DFT results

Antimony at the nickel position (site 2 of 2) in CaNi4O8 (space group R-3m, #166) (1 in 8) was studied in r2SCAN, where its DOS within ~0.4 eV of EF equals 0.205 states/eV per atom, its spin polarisation near the Fermi level equals 20.88 %, its net spin magnetic moment per cell equals 4.993 μ_B and its maximum spin magnetic moment on a single atom equals 1.694 μ_B.
A neutral missing tin atom (5-fold site) in Sr2Pd4Sn3As (space group P-4m2, #115) (30-atom cell) was studied in r2SCAN, where its average nearest-neighbor outward relaxation at the defect site equals -0.179 Å and its maximum host-atom displacement equals 0.349 Å.